Simulation summary

* yttrium copper oxide (YCu₂O₄) in I4₁/a, (110) surface plane, O-terminated, with Y beneath: DFT (r2SCAN) vacuum work function 5.0 eV
* intermetallic CuAuAl₄(001) surface in P4/mmm, terminated by 2 Al, with Cu beneath: DFT (r2SCAN) vacuum work function 4.3 eV
* intermetallic Ca₃Cu₂Al₇(101̄1) surface in R3̄m, Al-terminated, with Ca and Cu beneath: DFT (r2SCAN) vacuum work function 3.4 eV
* technetium phosphide (Tc₂P₃) in C2/m, (201̄) surface plane, terminated by a half-occupied layer of TcP, with P beneath: DFT (r2SCAN) vacuum work function 4.8 eV
* intermetallic AuBe₁₂(101) surface in I4/mmm, AuBe₄-terminated, with Be beneath: DFT (r2SCAN) vacuum work function 4.8 eV
* La2Mo2O7 in Pnnm, (100) surface, ending in O over La: DFT (r2SCAN) vacuum work function 3.7 eV
* intermetallic Cu₃Sn(101) surface in I4/mmm, terminated by a half-occupied layer of Cu, with Cu and Sn beneath: DFT (r2SCAN) vacuum work function 4.4 eV
* Sc5Rh2In4 in Pbam, (010) surface, ending in In over Sc: DFT (r2SCAN) vacuum work function 3.9 eV